Calculated properties

formula  symmetry  system  theory  remark  result
Hf2RuAl3  R-3m, rhombohedral  neutral vacant Al site (VAl), supercell size: 24 atoms  r2SCAN  -  average outward displacement of the defect's nearest neighbors -0.081 Å; maximum host-atom displacement Δr_max 0.141 Å
Laves phase RbBi2  -  In replacing Bi (InBi), 1 in every 16 substituted  PBEsol  doubtful: the k-mesh, or the interpolation on it, may be too coarse  substitutional energy 0.60 eV
Tl4NiPtBr8  I4/mmm, tetragonal  -  SevenNet-l3i5 (machine-learned potential)  -  B0 12 GPa
O1-NiO2  P-3m1  Cr substituting for Ni, 1 in 9  HSE12s  -  computed largest gap near EF 2.150 eV; computed HOMO-LUMO gap 2.150 eV; total magnetic moment per cell 2 Bohr magnetons; maximum spin magnetic moment on a single atom 1.818 Bohr magnetons
Pd4AuIn  C2/m  (010) surface, 7.8 Å film  HSE06  doubtful: it includes the strain energy of another functional's geometry  surface formation energy 1.40 J/m^2
NbWSi3C5  P3m1, trigonal  -  BLYP  -  density of states within about 0.4 eV of the Fermi energy 0.306 states/eV per atom
Nb2GaC MAX phase  P63/mmc  (11-20) surface, 4.7 Å film  PBEsol  -  surface formation energy 2.66 J/m^2
Li3TaNb2Co3Al3  Imm2, orthorhombic  -  WC  doubtful  electron band mass 0.30 m₀
W2MoTe6  P3m1, trigonal  neutral vacant Te site (VTe) (site 6 of 6), supercell size: 36 atoms  r2SCAN+rVV10  doubtful: the k-mesh, or the interpolation on it, may be too coarse  average outward displacement of the defect's nearest neighbors -0.347 Å; maximum host-atom displacement Δr_max 0.392 Å
La4PdZn  P4/mcc, tetragonal  (101) slab, thickness t = 9.3 Å  WC  -  density of states within about 0.2 eV of the Fermi energy 1.316 states/eV per atom
PbCdZn2Se4  I-4, tetragonal  (100) slab, thickness t = 15.3 Å  HISS  -  computed smallest valence-to-conduction band gap at the same k-point 2.475 eV
chalcopyrite AgInS2  I-42d  Mo substituting for In, 1 in 8  PBEsol  -  total magnetic moment per cell 1.072 Bohr magnetons; maximum spin magnetic moment on a single atom 0.742 Bohr magnetons
MgCd5Te6  P-4m2, tetragonal  As replacing Te (AsTe) (site 1 of 3), 1 in every 12 substituted  r2SCAN  doubtful  total magnetic moment per cell 0.408 Bohr magnetons; maximum spin magnetic moment on a single atom 0.133 Bohr magnetons
Y5Ir4Pd  P4/mmm, tetragonal  neutral Ir-on-Pd antisite defect (IrPd), 40-atom supercell, referenced to the pure elements  PET-MAD-S 1.6 (machine-learned potential)  -  E_form 0.23 eV
Ag3CuAl3  I4mm  (110) surface, 10.5 Å film  PBEsol  -  density of states within about 0.2 eV of the Fermi energy 0.274 states/eV per atom
PuSi  Pnma, orthorhombic  (001) slab, thickness t = 11.2 Å  HSE06  -  density of states within about 0.2 eV of the Fermi energy 0.283 states/eV per atom; spin polarization near EF 27.74 %
ScNbCo4  F-43m, cubic  neutral O interstitial defect (O_{i}), 24-atom supercell, referenced to the pure elements  LDA  doubtful: it includes the strain energy of another functional's geometry  E_form -2.69 eV
TaNb2CN2  P3m1, trigonal  neutral Nb-on-Ta antisite defect (NbTa) (site 2 of 2), supercell size: 48 atoms  r2SCAN-L  -  density of states within about 0.4 eV of the Fermi energy 0.323 states/eV per atom
BaPbCr2O8  I-4, tetragonal  -  WC  doubtful: it includes the strain energy of another functional's geometry  mixing enthalpy with respect to I41/a BaCrO4 and I41/a PbCrO4 6.819 meV/atom
TaMo8  I4/mmm, tetragonal  -  PBEsol  -  elastic modulus C33 486.0 GPa; elastic modulus C44 105.7 GPa; isotropic Poisson ratio (VRH) 0.302; isotropic aggregate VP 6.251 km s⁻¹; transverse sound velocity vt of the polycrystalline aggregate 3.330 km s⁻¹; ΘD (elastic) 443.8 K
Sr2Rh3AgSb4  P-4m2, tetragonal  neutral vacant Rh site (VRh) (4-fold site), supercell size: 30 atoms  PBEsol  -  density of states within about 0.4 eV of the Fermi energy 0.530 states/eV per atom
RbMnP  P4/nmm, tetragonal  -  r2SCAN  doubtful  magnetization M 0.78 Bohr magnetons per atom
Ba2CdH6  I4/mmm, tetragonal  neutral vacant H site (VH) (12-fold site), 45-atom supercell, referenced to the pure elements  r2SCAN  -  E_form 1.15 eV
Ni2InSn3  P42/mcm, tetragonal  -  r2SCAN  -  lattice parameter along the a axis 6.187 Å; lattice constant c 6.208 Å; ρ_calc 8.223 g/cc; avg. NN distance rNN 2.672 Å; average distance d_avg from Sn to the 4 nearest atoms 2.672 Å